Computed values

amorphous SiO2 with 4.1×10¹⁴ OH/cm², H2O adsorbed on a full inhibitor layer of bis(dimethylamino)dimethylsilane (bound by SiMe2(NMe2)2 + H* → SiC4H12N* + C2H7N; 2.1 per nm²), simulation cell cross-section 1.45 nm²
functional: optB88-vdW//r2SCAN+rVV10
remark: r2SCAN+rVV10 missed its lab check on layers' densities and losses; one patch of a glass that a learned potential made; the slab has a lower form
energy change on adsorption of the intact molecule (negative if bound): -0.66 eV